DFT results

Task: estimate the hybrid DFT (HSE06) result for B substituting for N (next to 4 Hf, 1 Mo and 1 Ti) in Hf2TiMoN2 (Amm2) (1 in 8).
Answer: DOS within ~0.4 eV of E_F 0.346 states/eV per atom

Task: estimate the hybrid DFT (HSE06) result for a neutral Al vacancy (V_Al) (site 2 of 2) in Sr3LaTaAl3O12 (Amm2, orthorhombic) (supercell size: 40 atoms).
Answer: DOS within ~0.4 eV of E_F 0.451 states/eV per atom

Q: What does r2SCAN+SOC give for In substituting for Al in Fe4AlSi3 (P4/mmm) (1 in 4)?
A: The DOS within ~0.4 eV of E_F is 0.451 states/eV per atom.

Task: estimate the optB88-vdW result for Ti3AlC2 MAX phase.
Answer: DOS within ~0.4 eV of E_F 0.336 states/eV per atom

Q: What does DFT (LDA) give for Zr2PtGa3 (P6_3/mmc, hexagonal)?
A: The DOS within ~0.4 eV of E_F is 0.771 states/eV per atom.

Task: estimate the DFT (LDA) result for a neutral Sr vacancy (V_Sr) in Sr2MoAlO6 (Fm-3m, cubic) (supercell size: 40 atoms).
Answer: DOS within ~0.4 eV of E_F 0.332 states/eV per atom, spin polarisation in the vicinity of the Fermi level 5.02 %, net magnetic moment of the simulation cell (spin only) 0.386 Bohr magnetons and maximum local spin moment 0.073 Bohr magnetons

Q: What does MS1 give for Bi substituting for Pd (Bi_Pd) in kotulskite (PdTe) (P6_3/mmc, hexagonal) (doped with 4.17% bismuth) (remark: doubtful)?
A: The DOS within ~0.4 eV of E_F is 0.473 states/eV per atom.

Q: What does r2SCAN+SOC give for Zr substituting for Ti in TiNb2Ga2 (P4/mbm) (1 in 6)?
A: The DOS within ~0.4 eV of E_F is 0.704 states/eV per atom.

Task: estimate the r2SCAN+D3(BJ)-ATM+SOC result for Ta2Ru (Fmmm, orthorhombic) (remark: doubtful: the average over energy may be far from the value at the Fermi level itself, and can even change the other way).
Answer: DOS within ~0.4 eV of E_F 0.775 states/eV per atom

Task: estimate the r2SCAN-L result for a neutral Fe vacancy (V_Fe) in ZrFeNiSi2 (I-4m2, tetragonal) (supercell size: 25 atoms).
Answer: DOS within ~0.4 eV of E_F 0.561 states/eV per atom

Q: What does hybrid DFT (HSE06) give for a neutral C interstitial defect (C_i) in Sc2BiTe (R3m, rhombohedral) (supercell size: 28 atoms)?
A: The DOS within ~0.4 eV of E_F is 0.389 states/eV per atom.

Q: What does optPBE-vdW give for CoNi11Zn4C2 (Fmmm, orthorhombic)?
A: The DOS within ~0.4 eV of E_F is 0.676 states/eV per atom, the spin polarisation in the vicinity of the Fermi level is -21.26 % and the maximum local spin moment is 1.158 Bohr magnetons.

Task: estimate the HISS result for a neutral Pd-on-Bi antisite defect (Pd_Bi) in Pd5Ag2Bi (C2/m, monoclinic) (supercell size: 32 atoms).
Answer: DOS within ~0.4 eV of E_F 0.267 states/eV per atom

Task: estimate the DFT (PBEsol) result for Co substituting for Ni (Co_Ni) (4-fold site) in Ca2Ni3GaSi4 (C222, orthorhombic) (substitution level 1/9) (remark: doubtful: it relaxed to a cell whose proportions differ from the given one's by over 8%).
Answer: DOS within ~0.4 eV of E_F 0.435 states/eV per atom

Task: estimate the DFT (r2SCAN) result for Ti substituting for Ca in CaNiAsN (P4/nmm) (1 in 8).
Answer: DOS within ~0.4 eV of E_F 0.363 states/eV per atom

Q: What does DFT (PBEsol) give for Cu2MnGeSe4 (I-42m, tetragonal)?
A: The DOS within ~0.4 eV of E_F is 0.227 states/eV per atom, the spin polarisation in the vicinity of the Fermi level is 12.11 % and the maximum local spin moment is 4.029 Bohr magnetons.